Formula & Case & Method & Result \\
\hline
the second intermediate in the aqueous cleavage of the Si-N bond of Si(NHSiH3)2(NH2)-NHSiH3 (a cluster model of silicon nitride) by water (helped by H3PO4) & 3 further explicit waters, etchant at 1 mol/L, associative path; at this point: adduct & ωB97M-V/SMD//B3LYP-D4 & WBI of the Si–N bond to the leaving group 0.42; q_IAO(central Si) 1.73 e; IAO partial charge of the leaving nitrogen atom -0.93 e; WBI(Si–O, new bond) 0.74 \\
sixth transition state in the aqueous cleavage of the Si-N bond of Si(NH2)2F-NHSiH3 (a cluster model of silicon nitride) by water (helped by H3PO4) & 3 further explicit waters, etchant at 1 mol/L, associative path; at this point: Si-O forms & ωB97M-V/SMD//B3LYP-D4 & WBI of the Si–N bond to the leaving group 0.70; q_IAO(central Si) 1.81 e; IAO partial charge of the leaving nitrogen atom -1.18 e; forming-bond Si–O Wiberg index 0.16 \\
the third transition state in the aqueous cleavage of the Si-N bond of Si(NH2)2F-NHSiH3 (a cluster model of silicon nitride) by water & 6 further explicit waters, in pure water, associative path; at this point: 2 H transfers & ωB97M-V/SMD//B3LYP-D4 & WBI of the Si–N bond to the leaving group 0.79; q_IAO(central Si) 1.81 e; IAO partial charge of the leaving nitrogen atom -1.18 e \\
the fifth intermediate in the aqueous cleavage of the Si-N bond of Si(NH2)2F-NH2 (a cluster model of silicon nitride) by H3PO4 & 3 further explicit waters, etchant at 1 mol/L, associative path; at this point: adduct & ωB97M-V/SMD//B3LYP-D4 & WBI of the Si–N bond to the leaving group 0.46; q_IAO(central Si) 1.83 e; IAO partial charge of the leaving nitrogen atom -0.76 e \\
second transition state for H3PO4-assisted hydrolysis of the Si–N bond in the silicon nitride cluster model Si(NH2)2F-NH2 in aqueous solution & 3 further explicit waters, etchant at 1 mol/L, associative path; at this point: 2 H transfers & ωB97M-V/SMD//B3LYP-D4 & WBI of the Si–N bond to the leaving group 0.65; q_IAO(central Si) 1.85 e; IAO partial charge of the leaving nitrogen atom -0.91 e \\
fourth intermediate in the aqueous cleavage of the Si-N bond of Si(NH2)3-NHSi(OH)3 (a cluster model of silicon nitride) by F⁻ & 3 further explicit waters, etchant at 1 mol/L, associative path; at this point: adduct & ωB97M-V/SMD//B3LYP-D4 & WBI of the Si–N bond to the leaving group 0.37; q_IAO(central Si) 1.77 e; IAO partial charge of the leaving nitrogen atom -0.97 e; WBI(Si–F, new bond) 0.49 \\
the fifth intermediate in the aqueous cleavage of the Si-N bond of Si(NH2)2F-NHSiH3 (a cluster model of silicon nitride) by NH3 & 3 further explicit waters, etchant at 1 mol/L, associative path; at this point: adduct & ωB97M-V/SMD//B3LYP-D4 & WBI of the Si–N bond to the leaving group 0.40; q_IAO(central Si) 1.75 e; IAO partial charge of the leaving nitrogen atom -0.92 e; WBI(Si–O, new bond) 0.59 \\
third transition state in the aqueous cleavage of the Si-N bond of Si(NH2)2(OH)-NHSiH3 (a cluster model of silicon nitride) by water (helped by F⁻) & 3 further explicit waters, etchant at 1 mol/L, associative path; at this point: H transfer & ωB97M-V/SMD//B3LYP-D4 & WBI of the Si–N bond to the leaving group 0.51; q_IAO(central Si) 1.77 e; IAO partial charge of the leaving nitrogen atom -1.04 e \\
second transition state in the aqueous cleavage of the Si-N bond of Si(NHSiH3)(OSiH3)(OH)-NHSiH3 (a cluster model of silicon oxynitride) by OH⁻ & 3 further explicit waters, etchant at 1 mol/L, associative path; at this point: H transfer & ωB97M-V/SMD//B3LYP-D4 & WBI of the Si–N bond to the leaving group 0.48; q_IAO(central Si) 1.77 e; IAO partial charge of the leaving nitrogen atom -1.05 e \\
fifth transition state in the aqueous cleavage of the Si-N bond of SiF3-N(SiH3)2 (a cluster model of silicon nitride) by water (helped by F⁻) & 3 further explicit waters, etchant at 1 mol/L, associative path; at this point: H transfer & ωB97M-V/SMD//B3LYP-D4 & WBI of the Si–N bond to the leaving group 0.58; q_IAO(central Si) 1.96 e; IAO partial charge of the leaving nitrogen atom -1.22 e \\
the first transition state in the aqueous cleavage of the Si-N bond of Si(NH2)2F-NH2 (a cluster model of silicon nitride) by F⁻ & 3 further explicit waters, etchant at 1 mol/L, associative path; at this point: Si-O forms & ωB97M-V/SMD//B3LYP-D4 & WBI of the Si–N bond to the leaving group 0.82; q_IAO(central Si) 1.85 e; IAO partial charge of the leaving nitrogen atom -1.06 e; forming-bond Si–O Wiberg index 0.10 \\
the third transition state in the aqueous cleavage of the Si-N bond of Si(NHSiH3)3-NH2 (a cluster model of silicon nitride) by HO2⁻ (keeping its O-O bond) & 3 further explicit waters, etchant at 1 mol/L, associative path; at this point: Si-O forms & ωB97M-V/SMD//B3LYP-D4 & WBI of the Si–N bond to the leaving group 0.40; q_IAO(central Si) 1.69 e; IAO partial charge of the leaving nitrogen atom -0.74 e; forming-bond Si–O Wiberg index 0.14 \\
fourth transition state in the aqueous cleavage of the Si-N bond of Si(OH)3-NHSiH3 (a cluster model of silicon nitride) by F⁻ & 3 further explicit waters, etchant at 1 mol/L, associative path; at this point: Si-N breaks & ωB97M-V/SMD//B3LYP-D4 & WBI of the Si–N bond to the leaving group 0.21; q_IAO(central Si) 1.88 e; IAO partial charge of the leaving nitrogen atom -0.97 e \\
the second transition state in the aqueous cleavage of the Si-N bond of Si(OH)3-NHSi(OH)3 (a cluster model of silicon nitride) by acid hydrolysis with H3O⁺ & 3 further explicit waters, etchant at 1 mol/L, associative path; at this point: Si-N breaks and H transfer & ωB97M-V/SMD//B3LYP-D4 & WBI of the Si–N bond to the leaving group 0.37; q_IAO(central Si) 1.87 e; IAO partial charge of the leaving nitrogen atom -0.97 e \\
third transition state in the aqueous cleavage of the Si-N bond of Si(NH2)2F-NH2 (a cluster model of silicon nitride) by water & 3 further explicit waters, in pure water, associative path; at this point: Si-N breaks & ωB97M-V/SMD//B3LYP-D4 & WBI of the Si–N bond to the leaving group 0.18; q_IAO(central Si) 1.86 e; IAO partial charge of the leaving nitrogen atom -0.82 e \\
first transition state in the aqueous cleavage of the Si-N bond of Si(NH2)3-NHSi(NH2)3 (a cluster model of silicon nitride) by F⁻ & 3 further explicit waters, etchant at 1 mol/L, associative path; at this point: Si-F forms & ωB97M-V/SMD//B3LYP-D4 & WBI of the Si–N bond to the leaving group 0.74; q_IAO(central Si) 1.72 e; IAO partial charge of the leaving nitrogen atom -1.20 e; forming-bond Si–F Wiberg index 0.19 \\